Simulation summary

We ran DFT (PBEsol) on K2ThAu2Te4 in #12 (remark: without LO-TO splitting) and found that its highest Γ-point phonon frequency is 153 cm⁻¹.

We ran DFT-LDA on a two-dimensional (2D) nanosheet of PdGeS3 in #36 (3 ML) (remark: doubtful: the cell may not be fully relaxed) and found that its electron affinity is 5.00 eV.

We ran SOGGA on Fe5Ge(11-20) in #164 (4.0-Å-thick slab) and found that its DOS near E_F (about ±0.2 eV) is 1.130 states/eV per atom, its spin polarisation of the electronic states near the Fermi level is -47.46 % and its largest on-site spin moment is 2.522 Bohr magnetons.

When the neutral antimony vacancy in Na3Ba3AsSb2 in #189 (27-atom supercell, referenced to the pure elements) is calculated with PBEsol+D3(BJ) (remark: doubtful: it includes the strain energy of another functional's geometry), the formation enthalpy is 4.57 eV.

When Ga6AlCN6 in #20 (pair in the far arrangement) is calculated with DFT (r2SCAN) (remark: doubtful), the pair interaction energy (negative = attractive) is -0.044 eV.

We ran DFT (r2SCAN) on the (0001) surface of NbW2 in P-3m1 (11.0 Å film) and found that its DOS near E_F (about ±0.2 eV) is 0.846 states/eV per atom.

When Y4AlS6 in #5 is calculated with DFT (PBEsol), the formation energy per atom is -1.85 eV per atom.

We ran DFT (PBEsol) on wurtz-stannite Li2CdGeO4 and found that its median ħω of optical transitions is 8.802 eV.

We ran r²SCAN+D3(BJ)-ATM on Sc3Zn4Si2 in #189 and found that its formation energy per atom is -0.63 eV per atom.

When Fe3Pt4Ni4 in Immm is calculated with optPBE-vdW, the DOS near E_F (about ±0.4 eV) is 1.067 states/eV per atom, the spin polarisation of the electronic states near the Fermi level is -38.78 % and the largest on-site spin moment is 2.896 Bohr magnetons.

When a neutral N vacancy in K2NaCoN6O12 in Fm-3 (44-atom cell) is calculated with DFT (PBEsol), the total spin moment per cell is 1 Bohr magnetons and the largest on-site spin moment is 0.333 Bohr magnetons.

When a neutral Zr vacancy in ZrCo5 in F-43m (24-atom cell, Co-rich) is calculated with DFT (PBEsol), the formation enthalpy is 4.01 eV.